DFT results

When Sn4Ge4SeS7 (space group P21, #4) is calculated with r²SCAN, over all directions, the me* is 0.40 m_0.
When KFe3Ti3NbO12 (space group R3, #146) is calculated with r²SCAN+U, the volume is 10.8 Å3/atom.
When LuCu6Ta7O22 (space group C2, #5) is calculated with PBEsol, the E_form is -2.25 eV atom⁻¹.
When SrCu2O3 (space group Cmmm, #65) is calculated with r²SCAN+U, the modulus of elasticity in shear is 52 GPa and the Young's modulus E is 134 GPa.
We ran r2SCAN on NaLiB2C2 (space group P-6m2) and found that its volume is 8.6 Å3/atom.
When MgRu2B2 (space group P4/mbm, #127) is calculated with PBEsol, the E_form is -0.26 eV atom⁻¹.
When Mg4VO5 (space group R-3m) (temperature: 300) is calculated with Boltzmann equation in r²SCAN+U, the mean phonon Γ/ω at room temperature (r2SCAN+U BTE) is 0.68 % and the proportion of κ_lat due to intermode phonon tunnelling at room temperature (Boltzmann transport, r²SCAN+U) is 1.93 %.
When Sr2Ti3O8 (space group Cmm2, #35) is calculated with r2SCAN, the net magnetization is 0.00 μ_B/atom.